Simulation summary

| crystal | system | functional | remark | energy of mixing from Al2SeS and Ga2SeS as such sheets [meV/atom] |
|---|---|---|---|---|
| AlGaSeS | 2D sheet | GGA-PBEsol | doubtful: it includes the strain energy of another functional's geometry | -16.75 |